First-principles data

monoclinic Al₈Mo₃ in C2/m, 0.2 at.% excess Al, cell with β = 101°
functional: PBEsol + transition-state theory with r2SCAN vibrations
remark: the same calculation in r2SCAN missed its lab check on diffusion in compounds; a lower path may exist
diffusion activation energy Q of Mo along [100] for net transport, not tracer diffusion, at 300 °C: 4.53 eV
log10 of the mass-transport (non-tracer) diffusion coefficient of Mo along the a axis in cm²/s at 100 °C: -63.4
log10 of the mass-transport (non-tracer) diffusion coefficient of Mo along the a axis in cm²/s at 300 °C: -42.0
log10 of the mass-transport (non-tracer) diffusion coefficient of Mo along the a axis in cm²/s at 400 °C: -36.1